{"formula": "rock salt thorium monocarbide", "sg": "No. 225", "xc": "r2SCAN, for its lowest face", "surface energy [J/m²]": 0.88, "work function [eV]": 2.86}